Calculated properties

A neutral Zr vacancy (site 1 of 2) in HfZr2TaSe8 in P2/m (24-atom cell) was studied in rev-vdW-DF2, where its mean density of states in a window of roughly ±0.4 eV centred on EF equals 0.559 states/eV per atom.

the (010) PtSbAs surface in P21/c (9.4 Å thick) was studied in BEEF-vdW, where its mean density of states in a window of roughly ±0.2 eV centred on EF equals 0.472 states/eV per atom.

the (100) CoAuCu4Sn6 surface in C2/m (18.7 Å thick) was studied in r²SCAN, where its E_vac − EF equals 4.59 eV.

Within HSE, the (001) Pt2NiCu3 surface in I41/amd (5.5 Å thick) (remark: doubtful: it includes the strain energy of another functional's geometry) is found to have a surface energy per unit area of 1.24 J/m^2.

Within SOGGA, neutral V_{K} (site 1 of 2) in ordered KTa0.5Nb0.5O3 in Cm (30-atom host supercell) (remark: doubtful) is found to have a net spin magnetic moment per cell of 0.387 μB and a largest atomic spin magnetic moment of 0.029 μB.

Sr_{Cs} in CsKPdH4 in I-4m2 (substitution level 1/4) was studied in GGA-PBEsol (remark: doubtful), where its net spin magnetic moment per cell equals 0.183 μB and its largest atomic spin magnetic moment equals 0.009 μB.

Within HSE, the (111) AuCu3-type YbTl3 surface (10.9 Å thick) (remark: doubtful: it includes the strain energy of another functional's geometry) is found to have a surface energy per unit area of 0.44 J/m^2.

Within r²SCAN, the (010) TiMo3 surface in P21/m (4.4 Å thick) is found to have a mean NN distance of 2.515 Å, an extent of the slab's atomic coordinates along the surface normal of 2.121 Å and a minimum distance between any two atoms of 2.478 Å.